DFT results

## the third transition state in the aqueous cleavage of the Ga-P bond of Ga(OH)2(H2O)-PH2 (a cluster model of GaP) by HF, 6 further explicit waters, etchant at 1 mol/L, a path on which the metal first binds the new group; at this point: Ga-P breaks
ωB97M-V/SMD//B3LYP-D4 results
Wiberg bond order between the central Ga and the leaving P: 0.27
intrinsic atomic orbital partial charge on the central gallium atom: 1.31 e
net atomic charge of the leaving P from IAO population analysis: 0.15 e

## amorphous oxide with a metal composition of In:Ga:Zn = 3:1:2, O atom (neighbours In at 2.08 Å (which has 6 O), In at 2.14 Å (5 O), In at 2.15 Å (5 O), In at 2.63 Å (5 O); 2.65 Å from the defect) at an O vacancy (charge 0; the missing O was bonded to 3 In; nearest metals In at 1.8 Å, In at 1.8 Å, In at 2.1 Å, Ga at 3.6 Å and Zn at 3.7 Å)
r2SCAN ΔSCF results
remark: not checked against measurements; a learned potential made the glass
O 1s core-level binding energy shift relative to the O average in the defect-free film: -0.03 eV